Simulation summary

Q: What does DD-PBE0 on HSE06 geometries give for the In–In complex (In_{Hf}–In_{Hf}) in monoclinic hafnium oxide [P21/c, No. 14] (charge -1, spin 1/2, about C1 symmetry, nucleus: Hf with 7 O at 2.01 to 2.26 Å, 3.65 Å from the atom with the most spin) (remark: this charge is never the stable one; the isotropic part lacks core polarization)?
A: The ¹⁷⁷Hf Fermi contact hyperfine interaction is -1.76 MHz and the dipolar ¹⁷⁷Hf hyperfine coupling constant T (A∥ = a_iso + 2T) is 0.03 MHz.